Calculated properties

orthorhombic HfSc$_2$Te$_4$ in Cmmm, +1% (001) biaxial strain | WC | theoretical band gap: 0.00 eV
tetragonal Al$_2$Co$_3$W in P4/mmm | HSE12s | theoretical band gap: 0.00 eV
Ba4Li3AgAs4 in Imm2 | RS-DDH+SOC | theoretical band gap: 1.21 eV
tetragonal CaGeP$_2$ in I$\bar{4}$2d | PBEsol | theoretical band gap: 0.58 eV